crystal, space group, system, method, remark, result
"aqueous conversion of [Fe(C2H8N2)2(H2O)2]³⁺ (octahedral, doublet, ligand bound by 4 amine N) to [Fe(C2H9N2)2(OH)2(H2O)2]³⁺ (octahedral, sextet, ligand bound by 2 amine N, protonated at amine N ×2)", -, "balanced by liquid water; ligand, in any protonation state: ethylenediamine", PBE0-D3(BJ)/SMD//B3LYP-D4 with no outer waters, not checked against measurements, standard Gibbs free energy change at 25 °C -40.2 kJ/mol
L12 In₃Sc, -, -, PBEsol + Boltzmann transport with electron-phonon scattering, the same calculation in r2SCAN missed its lab check on Hall coefficients for a constant mean free path, ordinary Hall coefficient R_0 in the weak-field limit at 295 K (negative for electron-like carriers) -3.53 ×10⁻¹⁰ m³/C; 295 K carrier Hall mobility (phonon scattering only) 25 cm²/(V s)
conversion of adsorbed H₂O and adsorbed chlorine into adsorbed HCl and adsorbed OH on Mo(321), -, -, RPBE//rev-vdW-DF2, the top lies below the separated reactants or products, energy barrier measured from the isolated adsorbed reactants 1.09 eV
"EtOH adsorbed on AlN(0001), with NH2 on three in four of the top Al atoms and NH3 on the rest", -, "coverage 1.00 × 10¹⁴ cm⁻², molecular state", HSE06-D3//r²SCAN+rVV10, not checked against measurements; the slab has an unscreened polarization field, adsorption energy (negative if bound) -0.46 eV
a Si dangling bond (backed by two C and one N) near the interface of nitrided SiO2 on 4H-SiC(11-20), -, "0.6 Å into the 4H-SiC from interface 1, total charge 0, reaction: Si-F + H2O → Si-OH + HF", RPBE + transition-state theory with a kT/h prefactor, one path at one site in one model; an end point may not be fully relaxed; the reactants have a lower arrangement; not checked against measurements, "order of magnitude, log10(k/s⁻¹), of the forward rate with zero-point vibrational energy correction at 125 °C 0.5; order of magnitude, log10(k/s⁻¹), of the forward rate with zero-point vibrational energy correction at 400 °C 5.8"
otherwise unpassivated Si(001)-(2×1), -, "reaction CH(CH3)2* → H* + C3H6(g) (β-hydride elimination; the group's β H atom goes to a surface Si atom that is two bonds from its site) at the two atoms of one dimer (Si-CH(CH3)2 and Si-H), 2.36 nm² supercell", r²SCAN+rVV10, "not checked against measurements; a state with two lone dangling bonds may have a lower, spin-polarized form", "ΔE_rxn (separated products) 1.79 eV; E_rxn, adsorbed final state, no desorption 1.04 eV; desorption energy of the gas-phase product 0.75 eV"
elementary step SiCl₃I* → SiCl₂I* + Cl* on the Si-terminated (011) surface of PtSi (axes b < a < c), -, -, harmonic transition-state theory on RPBE//rev-vdW-DF2, "further bonds break past the saddle; the reactant is unbound in this method, so this means little", log10 k_fwd (s⁻¹) at 200 °C 6.7; log10 k_fwd (s⁻¹) at 300 °C 7.8; log10 k_fwd (s⁻¹) at 400 °C 8.6
gas-phase reaction Y(guan)3 → Y(guan)2 + guan, -, "guan: N,N'-diisopropyl-2-dimethylamidoguanidinato", a collision-limit estimate on ωB97M-V//PBE0-D3(BJ), not checked against measurements; the functionals disagree widely, log₁₀ of the upper-bound high-pressure-limit rate coefficient in s⁻¹ at 200 °C -34.3; log₁₀ of the upper-bound high-pressure-limit rate coefficient in s⁻¹ at 300 °C -24.3; log₁₀ of the upper-bound high-pressure-limit rate coefficient in s⁻¹ at 400 °C -17.3
ZnGaInO₄, P2/m, "Ga_Zn–Oᵢ pair, Ga and Zn ordered in rows, charge 0, spin 1/2, about C1 symmetry, nucleus: Ga with 5 O at 1.88 to 1.92 Å, part of the defect, 1.88 Å from the atom with the most spin", r²SCAN on HSE06 geometries, this charge is never the stable one; the isotropic part lacks core polarization; in a test radical the isotropic part was over 25% off the all-electron value, gallium-69 contact hyperfine constant -94.5 MHz; axial hyperfine coupling constant b of ⁶⁹Ga (with A∥ = a + 2b) 2.06 MHz
gaseous Ti(OiPr)4, -, name: tetraisopropoxotitanium (TTIP), PBE0-D3(BJ)//ωB97X-D3(BJ), not checked against measurements, vertical ionization energy 8.71 eV; first adiabatic ionization energy 8.29 eV; electron affinity E(optimized neutral) − E(optimized anion) 0.39 eV; VDE (anion) 1.20 eV
gaseous RhCp(NCMe), -, name: (acetonitrile)(cyclopentadienyl)rhodium, ωB97X-D3(BJ), -, Hirshfeld charge of the rhodium atom 0.14 e; Hirshfeld charge on the Cp ligand -0.27 e; Hirshfeld charge on the acetonitrile ligand 0.13 e; Hirshfeld spin population on the Rh atom 1.54; Hirshfeld α − β electron population of the cyclopentadienyl ligand 0.36; Hirshfeld spin population on the acetonitrile ligand 0.10
a-Si₃N₄, -, "one He atom, diffusion bottleneck of a single cell, in an Si5N5 ring, centered 1.91 Å from the closest atom of the guest-free glass, closest contact d(He–N) = 2.10 Å", r²SCAN on r²SCAN+rVV10 geometries, not checked against measurements; a learned potential made the glass, "energy barrier for permeation from the gas phase to the highest saddle point on the most favourable path through the glass 1.56 eV; percolation barrier for diffusion through the glass, measured from the deepest site 1.43 eV"
gas-phase reaction AuMe3(OH2) → AuMe3 + H2O, -, -, a collision-limit estimate on PBE0-D3(BJ), not checked against measurements, log₁₀ of the upper-bound high-pressure-limit rate coefficient in s⁻¹ at 200 °C 10.5; log₁₀ of the upper-bound high-pressure-limit rate coefficient in s⁻¹ at 300 °C 11.6; log₁₀ of the upper-bound high-pressure-limit rate coefficient in s⁻¹ at 400 °C 12.3
"O-adsorbed Al(110) (θ = 13.3 O/nm², initially adsorbate-free surface)", -, "reaction O(g) → O(surface), 0.90 nm² supercell", RPBE//r²SCAN+rVV10, "r2SCAN+rVV10 missed its lab check; a rebuilt layer, which a real surface needn't reach", mean reaction energy between zero coverage and this coverage -7.15 eV
bare Ru(0001) versus amorphous SiO2 with 4.1 OH per nm², -, "initial uptake of bis(diethylamino)silane after the inhibitor aniline (100 Pa; a layer with a one-molecule gap in each cell wherever it stays), precursor at 10 Pa", transition-state theory on rev-vdW-DF2//r²SCAN+rVV10 (no better than guessing on published processes), "this method missed its lab check on sticking probabilities; first steps on ideal surfaces, not a film's selectivity; one patch of a glass that a learned potential made; the reference surface relaxed to a lower form; the slab has a lower form; this approach missed its lab check on selectivity; uptake on Ru(0001) is rough", log10(R_Ru(0001)/R_SiO₂) for uptake at 150 °C 0.4; log10(R_Ru(0001)/R_SiO₂) for uptake at 250 °C 1.7; log10(R_Ru(0001)/R_SiO₂) for uptake at 350 °C 2.7
"wurtzite AlN with Sc on an Al site and O on an N site, paired, at the 180° domain wall on (213̄0)", -, "IDB* domain wall, kink-to-kink distance 2½ cells, step carried by the kinks already present, charge +1, two-site defect at (0.333, 0.667, 0) and (-0.333, 0.333, 0) of the nonpolar parent unit cell, planar defect density of 1 per 123 Å² of wall", r²SCAN on r²SCAN+rVV10 geometries, "not checked against measurements; uncorrected for its images' field, which can attract the wall", "ΔE_barrier for the DW to pass the defect, overall, easier direction 1.718 eV; overall activation energy for the domain wall to cross the defect, harder direction 1.784 eV"